InCu3O2 (Cmme) by PBEsol -> formation enthalpy -0.4 eV/atom
rhombohedral Sn₂GeSiO₈ (R3m) by HSE06@PBE -> calculated band gap 4.1 eV
orthorhombic BaK₂Si₄ (Ima2), +0.75% (001) biaxial strain by HSEsol -> calculated band gap 1.7 eV
WC-type niobium nitride, +2% (0001) biaxial strain, out-of-plane dimension fixed by optB88-vdW -> D(E) averaged from about 0.2 eV below to about 0.2 eV above E_F 0.130 states/eV per atom, elastic strain energy 20.45 meV atom⁻¹, average of the two in-plane principal stresses (tension taken as positive) 14.03 GPa
zirconium disulfide, sheet, uniaxially strained by -0.75% along a shortest lattice vector by GFN1-xTB (tight binding) (remark: without LO-TO splitting) -> highest optical phonon frequency at Γ 285 cm^-1
hexagonal ordered Ta₀.₅Nb₀.₅N (P-62m), under +1.5% shear between [1-100] and [0001] by SevenNet-0 (machine-learned potential) -> elastic strain energy 1.127 meV atom⁻¹, shear stress 2.184 GPa
titanium nitride by PBE -> D(E) averaged from about 0.2 eV below to about 0.2 eV above E_F 0.393 states/eV per atom, average Fermi velocity 7.454 10⁵ m/s
orthorhombic Sb₃N₅ (Cmcm) by AM05 -> calculated band gap 0.2 eV